Computed values

r²SCAN run on Ac1 Na1 Pb2 Se4 (I-4m2, no. 119) finished: ΔH_f = -1.34 eV atom⁻¹
PET-OMAD-S+D3(BJ) (machine-learned potential) run on Ga2Te2S3 (C2/m) finished: ΔH_f = -0.39 eV atom⁻¹
BLYP run on BaTiH4 (R-3m) (remark: doubtful: it includes the strain energy of another functional's geometry) finished: ΔH_f = -0.29 eV atom⁻¹
OFR2 run on Au1 Cu4 Pd3 Sn4 (I4mm, no. 107) (remark: doubtful: it includes the strain energy of another functional's geometry) finished: ΔH_f = -0.18 eV atom⁻¹